DFT results

- Hf<sub>2</sub>ON<sub>2</sub> [P1, #1]: r²SCAN m*<sub>h</sub> (13° off [110]) 3.2 mₑ, m*<sub>h</sub> (12° off [101]) 4.1 mₑ, m*<sub>h</sub> (6° off [011]) 5.0 mₑ
- Fe2CeCs2O6 [R-3m]: r2SCAN+U calculated bandgap 1.65 eV
- ThSbTe [P4/nmm]: r2SCAN+rVV10 reflectivity (450 nm) 42 %, reflectivity (550 nm) 35 %, reflectivity (633 nm) 30 %, reflectivity (650 nm) 29 %
- CsIF<sub>6</sub> [R-3, #148]: r2SCAN shifted to the HSE06 gap static index of refraction (electronic only) 1.65, electronic dielectric constant 2.71, index of refraction at 589 nm 1.68, long-wavelength Δn 0.011, Δn(589 nm) 0.008, Abbe value 27
- Sc<sub>3</sub>Pt<sub>4</sub> [R-3, #148]: r²SCAN ε<sub>2</sub>^inter(3 eV) 13, ε<sub>2</sub>^inter(5 eV) 11
- Sc3ZrC2Te2 [P3m1]: r²SCAN average Bader volume of Sc 10.6 Å³, average Bader volume of Zr 13.6 Å³, average Bader volume of C 19.0 Å³, average Bader volume of Te 31.4 Å³
- LaIn<sub>2</sub>Ge [P4mm, #99]: r²SCAN La 5d PDOS at E<sub>F</sub> (states/eV/La atom) 0.42, La 4f PDOS at E<sub>F</sub> (states/eV/La atom) 0.075, In 5s PDOS at E<sub>F</sub> (states/eV/In atom) 0.045, In 5p PDOS at E<sub>F</sub> (states/eV/In atom) 0.21, Ge 4s PDOS at E<sub>F</sub> (states/eV/Ge atom) 0.010, Ge 4p PDOS at E<sub>F</sub> (states/eV/Ge atom) 0.18
- LaHf<sub>4</sub>N<sub>6</sub> [Cmcm, #63]: r²SCAN ε<sub>2</sub>^inter(0.5 eV) 11, ε<sub>2</sub>^inter(0.75 eV) 16, ε<sub>2</sub>^inter(1 eV) 8.9, ε<sub>2</sub>^inter(1.25 eV) 5.7, ε<sub>2</sub>^inter(1.5 eV) 1.7, ε<sub>2</sub>^inter(2 eV) 0.80